DFT results

an isolated slab with 6 metal-atom layers built from bulk P21/c Hf0.5Zr0.5O2 in the (-111) orientation (Hf and Zr alternating by plane, bare surfaces, substitutional Be on Hf (1) and O vacancies (1) per 44 Å² cell, dopants in the middle of the film) was studied in r2SCAN+rVV10 (remark: not checked against measurements), where its mean change on doping in the bond vectors of cation layer 1, counted from the surface, mean of both faces equals 0.02 Å, its mean change on doping in the bond vectors of cation layer 2, counted from the surface, mean of both faces equals 0.06 Å and its mean change on doping in the bond vectors of cation layer 3, counted from the surface, mean of both faces equals 0.32 Å.
a free-standing rock-salt (Fm-3m) MgO(100) slab with 7 cation layers (3×3 cell, bare, 1 Sr_Mg per 79 Å² cell, dopants in the middle layers) was studied in r2SCAN+rVV10 (remark: not checked against measurements), where its mean change on doping in the bond vectors of cation layer 1, counted from the surface, mean of both faces equals 0.01 Å, its mean change on doping in the bond vectors of cation layer 2, counted from the surface, mean of both faces equals 0.02 Å, its mean change on doping in the bond vectors of cation layer 3, counted from the surface, mean of both faces equals 0.05 Å and its mean change on doping in the bond vectors of cation layer 4, counted from the surface, mean of both faces equals 0.09 Å.
a free-standing (101) slab of tetragonal (P42/nmc) ZrO2 with 6 cation layers (indexed on a 3.6 × 3.6 × 5.2 Å cell, with 2 H2O taken up on each face, doped with 2 Y for Zr and 1 O vacancy per 45 Å² cell, dopants in the outermost cation layer) was studied in r2SCAN+rVV10 (remark: not checked against measurements), where its mean doping-induced bond-vector change in cation layer 1 from the dopant-side face equals 0.38 Å, its mean doping-induced bond-vector change in cation layer 2 from the dopant-side face equals 0.14 Å, its mean doping-induced bond-vector change in cation layer 3 from the dopant-side face equals 0.06 Å, its mean doping-induced bond-vector change in cation layer 4 from the dopant-side face equals 0.02 Å, its mean doping-induced bond-vector change in cation layer 5 from the dopant-side face equals 0.01 Å and its mean doping-induced bond-vector change in cation layer 6 from the dopant-side face equals 0.00 Å.
Within r2SCAN+rVV10, a free-standing (101) slab of tetragonal (P42/nmc) HfO2 with 6 cation layers (indexed on a 3.6 × 3.6 × 5.2 Å cell, bare, doped with 1 N for O and 1 F for O per 45 Å² cell, dopants in the second cation layer) (remark: not checked against measurements; includes the doped film's leaving its phase) is found to have a mean doping-induced bond-vector change in cation layer 1 from the dopant-side face of 0.49 Å, a mean doping-induced bond-vector change in cation layer 2 from the dopant-side face of 0.50 Å, a mean doping-induced bond-vector change in cation layer 3 from the dopant-side face of 0.49 Å, a mean doping-induced bond-vector change in cation layer 4 from the dopant-side face of 0.49 Å, a mean doping-induced bond-vector change in cation layer 5 from the dopant-side face of 0.50 Å and a mean doping-induced bond-vector change in cation layer 6 from the dopant-side face of 0.50 Å.
a free-standing (010) film of 6 cation layers cut from polar orthorhombic (Pca21) Hf0.5Zr0.5O2 (polar axis c, Hf and Zr in alternate planes, 2×1 cell, bare, doped with 1 La for Hf and 1 interstitial H per 53 Å² cell, dopants in the outermost cation layer) was studied in r2SCAN+rVV10 (remark: not checked against measurements), where its mean doping-induced bond-vector change in cation layer 1 from the dopant-side face equals 0.30 Å, its mean doping-induced bond-vector change in cation layer 2 from the dopant-side face equals 0.21 Å, its mean doping-induced bond-vector change in cation layer 3 from the dopant-side face equals 0.07 Å, its mean doping-induced bond-vector change in cation layer 4 from the dopant-side face equals 0.02 Å, its mean doping-induced bond-vector change in cation layer 5 from the dopant-side face equals 0.01 Å and its mean doping-induced bond-vector change in cation layer 6 from the dopant-side face equals 0.00 Å.
Within r2SCAN+rVV10, an unsupported (001) nanosheet comprising 6 cationic layers of orthorhombic Pca21-ZrO2 (polar axis c, each 1 by 2 cell of 53 Å² takes up 2 OH⁻ on the positive face and as many H⁺ on the negative, and has 1 O vacancy plus mid-film doping with 2 In for Zr) (remark: not checked against measurements) is found to have a layer-resolved mean bond-vector change on doping, cation layer 1 from the positive polar surface of 0.02 Å, a layer-resolved mean bond-vector change on doping, cation layer 2 from the positive polar surface of 0.04 Å, a layer-resolved mean bond-vector change on doping, cation layer 3 from the positive polar surface of 0.16 Å, a layer-resolved mean bond-vector change on doping, cation layer 4 from the positive polar surface of 0.32 Å, a layer-resolved mean bond-vector change on doping, cation layer 5 from the positive polar surface of 0.52 Å and a layer-resolved mean bond-vector change on doping, cation layer 6 from the positive polar surface of 0.49 Å.
Within r2SCAN+rVV10, a free-standing (101) film of 6 cation layers cut from tetragonal (P42/nmc) Hf0.5Zr0.5O2 (indexed on a 3.6 × 3.6 × 5.2 Å cell, Hf and Zr in alternate planes, bare, doped with 2 N for O and 1 O vacancy per 45 Å² cell, dopants in the second cation layer) (remark: not checked against measurements; the doped film is only metastable) is found to have a mean doping-induced bond-vector change in cation layer 1 from the dopant-side face of 0.49 Å, a mean doping-induced bond-vector change in cation layer 2 from the dopant-side face of 0.24 Å, a mean doping-induced bond-vector change in cation layer 3 from the dopant-side face of 0.06 Å, a mean doping-induced bond-vector change in cation layer 4 from the dopant-side face of 0.02 Å, a mean doping-induced bond-vector change in cation layer 5 from the dopant-side face of 0.01 Å and a mean doping-induced bond-vector change in cation layer 6 from the dopant-side face of 0.02 Å.
Within r2SCAN+rVV10, a free-standing TiO2(110) thin film (rutile, P42/mnm, 6 cation layers) (2×1, bare, 2 Sc for Ti and 1 O vacancy per cell (38 Å²), dopants in the cation layer just beneath the outermost one) (remark: not checked against measurements) is found to have a mean doping-induced bond-vector change in cation layer 1 from the dopant-side face of 0.34 Å, a mean doping-induced bond-vector change in cation layer 2 from the dopant-side face of 0.33 Å, a mean doping-induced bond-vector change in cation layer 3 from the dopant-side face of 0.09 Å, a mean doping-induced bond-vector change in cation layer 4 from the dopant-side face of 0.04 Å, a mean doping-induced bond-vector change in cation layer 5 from the dopant-side face of 0.02 Å and a mean doping-induced bond-vector change in cation layer 6 from the dopant-side face of 0.01 Å.
an isolated slab with 6 metal-atom layers built from bulk P21/c HfO2 in the (001) orientation (2×1, bare, 2 In for Hf and 1 O vacancy per cell (53 Å²), dopants in the cation layer just beneath the outermost one) was studied in r2SCAN+rVV10 (remark: not checked against measurements), where its mean doping-induced bond-vector change in cation layer 1 from the dopant-side face equals 0.18 Å, its mean doping-induced bond-vector change in cation layer 2 from the dopant-side face equals 0.33 Å, its mean doping-induced bond-vector change in cation layer 3 from the dopant-side face equals 0.19 Å, its mean doping-induced bond-vector change in cation layer 4 from the dopant-side face equals 0.04 Å, its mean doping-induced bond-vector change in cation layer 5 from the dopant-side face equals 0.02 Å and its mean doping-induced bond-vector change in cation layer 6 from the dopant-side face equals 0.01 Å.
Within r2SCAN+rVV10, an unsupported (100) nanosheet comprising 6 cationic layers of orthorhombic Pca21-ZrO2 (polar axis along c, 1×2 cell, no passivation, 1 Zr replaced by Mg with 1 vacant O site(s) per 51 Å² cell, dopants in the middle layers) (remark: not checked against measurements; the doped film is only metastable) is found to have a mean change on doping in the bond vectors of cation layer 1, counted from the surface, mean of both faces of 0.17 Å, a mean change on doping in the bond vectors of cation layer 2, counted from the surface, mean of both faces of 0.22 Å and a mean change on doping in the bond vectors of cation layer 3, counted from the surface, mean of both faces of 0.21 Å.
a free-standing (-111) film of 6 cation layers cut from monoclinic (P21/c) HfO2 (bare, doped with 2 Al for Hf and 1 O vacancy per 44 Å² cell, dopants in the outermost cation layer) was studied in r2SCAN+rVV10 (remark: not checked against measurements), where its mean doping-induced bond-vector change in cation layer 1 from the dopant-side face equals 0.81 Å, its mean doping-induced bond-vector change in cation layer 2 from the dopant-side face equals 0.12 Å, its mean doping-induced bond-vector change in cation layer 3 from the dopant-side face equals 0.03 Å, its mean doping-induced bond-vector change in cation layer 4 from the dopant-side face equals 0.02 Å, its mean doping-induced bond-vector change in cation layer 5 from the dopant-side face equals 0.01 Å and its mean doping-induced bond-vector change in cation layer 6 from the dopant-side face equals 0.01 Å.
Within r2SCAN+rVV10, an isolated slab with 6 metal-atom layers built from bulk P21/c Hf0.5Zr0.5O2 in the (001) orientation (Hf and Zr in alternate planes, 2×1 cell, bare, doped with 1 Ge for Hf per 53 Å² cell, dopants in the middle layers) (remark: not checked against measurements) is found to have a mean change on doping in the bond vectors of cation layer 1, counted from the face with the higher vacuum level before doping of 0.10 Å, a mean change on doping in the bond vectors of cation layer 2, counted from the face with the higher vacuum level before doping of 0.15 Å, a mean change on doping in the bond vectors of cation layer 3, counted from the face with the higher vacuum level before doping of 0.20 Å, a mean change on doping in the bond vectors of cation layer 4, counted from the face with the higher vacuum level before doping of 0.07 Å, a mean change on doping in the bond vectors of cation layer 5, counted from the face with the higher vacuum level before doping of 0.03 Å and a mean change on doping in the bond vectors of cation layer 6, counted from the face with the higher vacuum level before doping of 0.02 Å.
Within r2SCAN+rVV10, a slab model of the antipolar orthorhombic Pbca Hf0.5Zr0.5O2 (001) surface (free-standing, 6 cation layers) (indices on the 10.0×5.2×5.1 Å cell, Hf/Zr in alternate planes, no passivation, 2 Gd_Hf and 1 V_O per 53 Å² supercell, dopants directly beneath the surface cation layer) (remark: not checked against measurements; includes a lasting rearrangement of the host) is found to have a mean doping-induced bond-vector change in cation layer 1 from the dopant-side face of 0.94 Å, a mean doping-induced bond-vector change in cation layer 2 from the dopant-side face of 0.91 Å, a mean doping-induced bond-vector change in cation layer 3 from the dopant-side face of 0.37 Å, a mean doping-induced bond-vector change in cation layer 4 from the dopant-side face of 0.05 Å, a mean doping-induced bond-vector change in cation layer 5 from the dopant-side face of 0.02 Å and a mean doping-induced bond-vector change in cation layer 6 from the dopant-side face of 0.01 Å.
an unsupported (010) nanosheet comprising 6 cationic layers of orthorhombic Pca21-HfO2 (polar c axis, 2×1 lateral cell of 53 Å², no passivation, 1 substitutional Ti on Hf in the central layers) was studied in r2SCAN+rVV10 (remark: not checked against measurements), where its mean change on doping in the bond vectors of cation layer 1, counted from the face with the higher vacuum level before doping equals 0.04 Å, its mean change on doping in the bond vectors of cation layer 2, counted from the face with the higher vacuum level before doping equals 0.09 Å, its mean change on doping in the bond vectors of cation layer 3, counted from the face with the higher vacuum level before doping equals 0.18 Å, its mean change on doping in the bond vectors of cation layer 4, counted from the face with the higher vacuum level before doping equals 0.16 Å, its mean change on doping in the bond vectors of cation layer 5, counted from the face with the higher vacuum level before doping equals 0.06 Å and its mean change on doping in the bond vectors of cation layer 6, counted from the face with the higher vacuum level before doping equals 0.02 Å.
Within r2SCAN+rVV10, an unsupported (100) nanosheet comprising 6 cationic layers of orthorhombic Pca21-Hf0.5Zr0.5O2 (polarization on c, alternating Hf and Zr layers, (1×2) cell, bare surfaces, 1 Mg-for-Hf substitution and 1 O vacancy per 51 Å² cell, dopants in the middle layers) (remark: not checked against measurements; the doped film is only metastable) is found to have a mean change on doping in the bond vectors of cation layer 1, counted from the face with the higher vacuum level before doping of 0.32 Å, a mean change on doping in the bond vectors of cation layer 2, counted from the face with the higher vacuum level before doping of 0.39 Å, a mean change on doping in the bond vectors of cation layer 3, counted from the face with the higher vacuum level before doping of 0.34 Å, a mean change on doping in the bond vectors of cation layer 4, counted from the face with the higher vacuum level before doping of 0.07 Å, a mean change on doping in the bond vectors of cation layer 5, counted from the face with the higher vacuum level before doping of 0.03 Å and a mean change on doping in the bond vectors of cation layer 6, counted from the face with the higher vacuum level before doping of 0.01 Å.
Within r2SCAN+rVV10, a freestanding 6-cation-layer (100) slab cleaved from bulk C2/m β-Ga2O3 (1 Sc on Ga sites per 35 Å² surface cell, in the second cation layer, 2×1 supercell, bare, hkl referred to 12.2 × 3.0 × 5.8 Å) (remark: not checked against measurements) is found to have a mean doping-induced bond-vector change in cation layer 1 from the dopant-side face of 0.03 Å, a mean doping-induced bond-vector change in cation layer 2 from the dopant-side face of 0.07 Å, a mean doping-induced bond-vector change in cation layer 3 from the dopant-side face of 0.03 Å, a mean doping-induced bond-vector change in cation layer 4 from the dopant-side face of 0.01 Å, a mean doping-induced bond-vector change in cation layer 5 from the dopant-side face of 0.00 Å and a mean doping-induced bond-vector change in cation layer 6 from the dopant-side face of 0.00 Å.